Q: What does ωB97X-D3(BJ) give for the gas-phase silylation Sc(Me-amd)3 + SiH4 → Sc(Me-amd)2(SiH3) + HMe-amd (HMe-amd: N,N'-dimethylacetamidine, Me-amd: N,N'-dimethylacetamidinate)?
A: The distance between the Sc and N atoms of the reacting bond in the first reactant is 2.18 Å, the Mayer's bond order for the reacting scandium-nitrogen bond in the first-listed reactant is 0.99, the Hirshfeld charge of Sc in the first reactant is 0.50 e, the r(H-Si) for the reacting bond of reactant 2 is 1.48 Å and the Mayer bond order of the reacting H-Si bond in the second reactant is 0.96.

Task: estimate the ωB97X-D3(BJ) result for the gas-phase protolysis ScCp2Cl + N2H4 → Sc(NH2NH)Cp2 + HCl.
Answer: r_Sc–N (new bond in product 1) 2.07 Å, Sc–N Mayer bond order in the first product (new bond) 1.40, first product's Hirshfeld charge on scandium 0.41 e, length of the new hydrogen–chlorine bond in the second reaction product 1.28 Å and Mayer bond order of the new H-Cl bond in the second product 0.99

Q: What does ωB97X-D3(BJ) give for the gas-phase conversion of Sc(NH<sub>2</sub>)<sub>2</sub>Cl to Sc(NH<sub>2</sub>)<sub>3</sub> via protonolysis by NH<sub>3</sub> with release of HCl?
A: The r_Sc–N (new bond in product 1) is 2.00 Å, the Sc–N Mayer bond order in the first product (new bond) is 0.96, the first product's Hirshfeld charge on scandium is 0.76 e, the length of the new hydrogen–chlorine bond in the second reaction product is 1.28 Å and the Mayer bond order of the new H-Cl bond in the second product is 0.99.